We ran r2SCAN+SOC on a (100) slab of Y5PtS4 (I4/mmm) (5.9 Å film) and found that its density of states within about 0.2 eV of the Fermi energy is 0.589 states/eV per atom. When the (100) surface of GdOs2Si2 (I4/mmm) (8.3 Å film) is calculated with DFT-r2SCAN (remark: doubtful: it includes the strain energy of another functional's geometry), the surface energy γ is 2.51 J/m². When Li substituting for Al in AlN (Fm-3m) (1 in 27) is calculated with DFT-r2SCAN, the a is 4.040 Å, the average distance from the impurity site to the 6 nearest atoms is 2.099 Å and the volume change per atom is 0.182 %. We ran DFT-HSE06 on LaRuSbO6 (P312) and found that its a is 5.251 Å, its cell parameter along the c axis is 5.181 Å, its density is 6.143 g/cm³, its mean nearest-neighbour distance is 2.037 Å and its smallest interatomic separation is 1.983 Å. We ran DFT-r2SCAN on CdHg2SSe2 (Cmc21) (remark: doubtful: the gap is so narrow that the bands may be crossed or inverted) and found that its computed E_g^dir is 0.107 eV. We ran MACE-MPA-0 (machine-learned potential) on BaSr3Cu4O8 (Cm) and found that its V/N is 15.4 Å3/atom. When LiAgSb2O4 (Pm) is calculated with DFT-PBEsol, the elastic-constant Debye temperature T_D is 218.9 K. We ran r2SCAN+rVV10 on a (001) slab of MgNb2S4 (Pnnm) (5.0 Å film) and found that its E_vac − E_CBM is 4.59 eV. We ran DFT-HSE06 on P_O (site 6 of 8) in Ga3AlSiO8 (Cm) (1 in 16) and found that its computed largest eigenvalue gap in the neighborhood of the Fermi level is 1.668 eV, its computed highest occupied to lowest unoccupied eigenvalue gap is 1.668 eV, its total spin magnetic moment of the cell is 1 μB and its maximum atom-resolved spin moment is 0.437 μB. We ran DFT-r2SCAN on MgHf3N4 (Pm-3m) and found that its a is 4.486 Å. We ran DFT-r2SCAN on Te_S in BaMgS2O8 (R-3) (1 in 8) and found that its substitution energy is 4.01 eV. When Pd5Au3 (Cmmm) is calculated with DFT-r2SCAN, the density of states within about 0.4 eV of the Fermi energy is 1.094 states/eV per atom, the Hill shear modulus is 41.83 GPa, the aggregate Young's modulus Y (VRH) is 116.2 GPa, the ν_H is 0.388, the polycrystalline P-wave velocity is 3.948 km s⁻¹ and the polycrystalline transverse sound velocity is 1.687 km s⁻¹. We ran DFT-r2SCAN on Sb_Ge (10-fold site) in ScFe6Ge4 (R-3m) (1 in 16) (remark: not the ground state) and found that its a is 5.106 Å, its cell parameter along the c axis is 20.30 Å, its average distance from the impurity site to the 10 nearest atoms is 2.660 Å and its volume change per atom is 1.334 %. When the (10-10) surface of TlBr (P63/mmc) (11.6 Å film) is calculated with sX-LDA (remark: doubtful: it includes the strain energy of another functional's geometry), the surface energy γ is 0.15 J/m². When a neutral Sn interstitial in Sn2GeS3Se3 (P3m1) (36-atom cell, from the pure elements) is calculated with optB86b-vdW (remark: doubtful: it includes the strain energy of another functional's geometry), the formation energy is -0.61 eV. When a neutral In vacancy (5-fold site) in Cd2In2O5 (R3m) (36-atom cell, from the pure elements) is calculated with r2SCAN+D4, the formation energy is 8.73 eV. We ran MACE-MPA-0 (machine-learned potential) on BaFeSi3 (I4mm) and found that its C44 is 54.60 GPa, its ν_H is 0.297, its polycrystalline P-wave velocity is 5.940 km s⁻¹, its polycrystalline transverse sound velocity is 3.192 km s⁻¹ and its elastic-constant Debye temperature T_D is 399.9 K. We ran DFT-HSE06 on Sn2GeSe4 (C2/m) and found that its V/N is 25.9 Å3/atom. We ran DFT-r2SCAN on a (100) slab of VMnGa (I4mm) (11.8 Å film) (remark: doubtful) and found that its net spin moment is 0.26 μ_B/atom. When the (100) surface of CaMg5Ag2 (Immm) (7.2 Å film) is calculated with DFT-r2SCAN, the work function Φ is 3.39 eV. When ordered Ta0.5Nb0.5W3 (Imm2) is calculated with OFR2 (remark: doubtful: it includes the strain energy of another functional's geometry), the formation enthalpy is -0.08 eV per atom. When N_O in BNbO4 (F-43m) (1 in 16) is calculated with DFT-r2SCAN, the substitution energy is 5.34 eV. We ran DFT-r2SCAN on V_Ga^{×} in TiNbGaC (P63mc) (32-atom cell) and found that its mean radial shift ⟨Δr⟩ of the defect's first neighbours (negative if inward) is -0.012 Å and its largest displacement magnitude among host-lattice atoms is 0.077 Å. We ran DFT-PBEsol on a (010) slab of Hf5Zr2N2 (C2/m) (8.8 Å film) and found that its surface energy γ is 1.78 J/m². When Sr2BaCd3Pb2Te8 (C2/m) is calculated with DFT-r2SCAN, the computed energy band gap is 0.47 eV. We ran DFT-PBEsol on V_Ni^{×} (site 3 of 4) in Ni9InSn2 (P4/mmm) (48-atom cell) and found that its density of states within about 0.4 eV of the Fermi energy is 1.056 states/eV per atom, its spin polarization near the Fermi level is -6.19 % and its maximum atom-resolved spin moment is 0.097 μB. We ran DFT-r2SCAN on ZrAu2Al (Fm-3m) and found that its formation enthalpy is -0.58 eV per atom. We ran PBEsol+SOC on a neutral Ce vacancy in BaCeN2 (P63/mmc) (32-atom cell) (remark: doubtful: the moment doesn't fit the electron count, so bands are partly filled on this k-mesh) and found that its total spin magnetic moment of the cell is 3.444 μB, its maximum atom-resolved spin moment is 0.281 μB and its largest magnitude of the atomic orbital moment μ_L is 0.035 μB. When Sr2AlPbBi4 (Pmma) is calculated with DFT-r2SCAN, the V/N is 30.8 Å3/atom. When Sn_In (4-fold site) in indium sesquitelluride (P1) (1 in 14) is calculated with HSE06+D3(BJ) (remark: doubtful), the computed largest eigenvalue gap in the neighborhood of the Fermi level is 0.499 eV. Measurements on undoped In2Te3 (F-43m) find a band gap of 1.04 eV (298 K, indirect). We ran DFT-r2SCAN on the (100) surface of Hf2TiCrN4 (I-4m2) (10.9 Å film) (remark: doubtful) and found that its density of states within about 0.2 eV of the Fermi energy is 0.284 states/eV per atom, its spin polarization near the Fermi level is -2.91 % and its maximum atom-resolved spin moment is 3.087 μB. When Vac_V^{×} in Ti3VWC5 (R3m) (40-atom cell) is calculated with DFT-HSE06, the density of states within about 0.4 eV of the Fermi energy is 0.200 states/eV per atom.